DFT results

GaNi3Tm4 in Pmm2
functional: r²SCAN
mass per unit volume: 9.76 g cm⁻³
formation energy with respect to competing phases: 26 meV atom⁻¹
total DOS at the Fermi energy: 0.56 per eV per atom

RhBi4Ge5O18 in Pm
functional: r²SCAN
mass per unit volume: 6.33 g cm⁻³
cohesive energy: 4.50 eV per atom

Ag2Y5Sb in I4/mcm
functional: r2SCAN+rVV10
mass per unit volume: 6.12 g cm⁻³
cohesive energy: 4.37 eV per atom
total DOS at the Fermi energy: 0.84 per eV per atom

Pd5LaP2 in Immm
functional: r²SCAN
mass per unit volume: 8.99 g cm⁻³
formation energy with respect to competing phases: 38 meV atom⁻¹
cohesive energy: 4.73 eV per atom
total DOS at the Fermi energy: 0.48 per eV per atom

ThAlGe in Cmcm
functional: r²SCAN
mass per unit volume: 8.25 g cm⁻³
formation energy with respect to competing phases: 4 meV atom⁻¹
cohesive energy: 5.08 eV per atom
total DOS at the Fermi energy: 0.37 per eV per atom

Ba(ClO3)2·H2O in C2/c
functional: r2SCAN+rVV10
mass per unit volume: 3.34 g cm⁻³
formation energy with respect to competing phases: 83 meV atom⁻¹
cohesive energy: 3.44 eV per atom
expt.: density = 3.179 g/cm³ (monoclinic, 298 K)

HgGeS in Pmmn
functional: r2SCAN+rVV10
mass per unit volume: 7.11 g cm⁻³
formation energy with respect to competing phases: 83 meV atom⁻¹
cohesive energy: 2.74 eV per atom
total DOS at the Fermi energy: 0.05 per eV per atom

face-centered cubic Tl
functional: r²SCAN
mass per unit volume: 11.39 g cm⁻³
cohesive energy: 2.07 eV per atom
total DOS at the Fermi energy: 0.593 per eV per atom
expt.: Tl (P63/mmc): cohesive energy = 1.86 eV per atom (0 K); Tl (hcp, P63/mmc): density = 11860 kg/m³, or 11.86 g/cm³